DFT results

Al3O6Sc (space group No. 146), point defect Va_Sc^{×}, 40-atom host supercell, chemical potentials taken from the elemental phases
functional: LDA
remark: doubtful: it includes the strain energy of another functional's geometry
formation energy: 13.47 eV

Pt2S6Sn (space group No. 164), point defect Va_S^{×} (site 3 of 3), 36-atom host supercell, chemical potentials taken from the elemental phases
functional: r²SCAN+D3(BJ)-ATM
remark: doubtful: it relaxed to a cell whose proportions differ from the given one's by over 8%
formation energy: 2.32 eV

double perovskite cesium silver indium bromide (space group No. 225), point defect Ag_In^{×}, 40-atom host supercell, chemical potentials taken from the elemental phases
functional: PBEsol
remark: doubtful
formation energy: 2.34 eV

6R-calcium disilicide (space group No. 166), point defect Va_Si^{×} (site 1 of 2), calcium-rich, 24 atoms/cell
functional: r²SCAN
formation energy: 0.35 eV

tetragonal H2LiN, point defect Va_Li^{×} (13-fold site), 32-atom host supercell, chemical potentials taken from the elemental phases
functional: r²SCAN
remark: doubtful: it includes the strain energy of another functional's geometry
formation energy: 3.70 eV

Mo2S3Se (space group P3m1), neutral S vacancy (site 2 of 3), 24-atom cell, from the pure elements
functional: PET-OMat-S (machine-learned potential)
remark: doubtful: it includes the strain energy of another functional's geometry
formation energy: 2.78 eV

BiSbSe4Sn (space group No. 160), point defect Se_Sn^{×}, 28-atom host supercell, chemical potentials taken from the elemental phases
functional: LDA
formation energy: 1.63 eV

Ba2O3Zn (space group No. 15), point defect Zn_i^{×}, 24-atom host supercell, chemical potentials taken from the elemental phases
functional: PBEsol
remark: doubtful
formation energy: 3.58 eV

3R-silver indium oxide, point defect F_i^{×}, 28-atom host supercell, chemical potentials taken from the elemental phases
functional: r²SCAN+D3(BJ)
remark: doubtful: it includes the strain energy of another functional's geometry
formation energy: -1.44 eV

ordered Mg0.25Cd0.25Zn0.5O (space group No. 6), point defect Li_i^{×}, 32-atom host supercell, chemical potentials taken from the elemental phases
functional: AM05
remark: doubtful: it includes the strain energy of another functional's geometry
formation energy: -0.35 eV

CaMgSi (space group Pnma), neutral Mg-on-Si antisite, 24-atom cell, from the pure elements
functional: r²SCAN
remark: doubtful: it includes the strain energy of another functional's geometry
formation energy: 2.69 eV

ordered GaP0.5As0.25Sb0.25 (space group No. 160), point defect P_As^{×}, 32-atom host supercell, chemical potentials taken from the elemental phases
functional: r²SCAN
remark: doubtful: it includes the strain energy of another functional's geometry
formation energy: 0.02 eV

S6Se2Sn3Ti (space group No. 8), point defect S_Sn^{×} (next to 5 S and 1 Se), 24-atom host supercell, chemical potentials taken from the elemental phases
functional: PBE
formation energy: 2.42 eV

SSe5Sn2Ti (space group No. 156), point defect S_Se^{×} (site 4 of 5), 36-atom host supercell, chemical potentials taken from the elemental phases
functional: r²SCAN+rVV10
remark: doubtful: it includes the strain energy of another functional's geometry
formation energy: -0.34 eV

AsIn3Sb2 (space group No. 4), point defect Va_As^{×}, 24-atom host supercell, chemical potentials taken from the elemental phases
functional: PBE
formation energy: 2.15 eV

AlGaNP (space group No. 156), point defect Va_N^{×} (next to 4 Al), -1% biaxial strain in the (0001) plane of the ordered structure, 32-atom supercell, referenced to the pure elements
functional: PBE
remark: doubtful: it includes the strain energy of another functional's geometry
formation energy: 4.69 eV